BiTa7O19 [P-6c2, hexagonal] / r2SCAN / mean Bader charge (Bi) 2.10 e / mean Bader charge (Ta) 3.07 e / mean Bader charge (O) -1.24 e
RuAuZn [P4/nmm] / r2SCAN / mean Bader charge (Ru) -0.14 e / mean Bader charge (Au) -0.26 e / mean Bader charge (Zn) 0.40 e